With ωB97X-D3(BJ), we obtain for gaseous ZrCl3(OSiMe3)⁺ (doublet, cation of: trichloro(trimethylsiloxo)zirconium) a maximum Cl-Zr-O angle of 109 °.
Calculations on gaseous ZrCl3(O2CH)⁺ (doublet, cation of: trichloro(formato)zirconium) with ωB97X-D3(BJ) yield a maximum Cl-Zr-O angle of 134 ° and a bond angle ∠(O–Zr–O) of 62 °.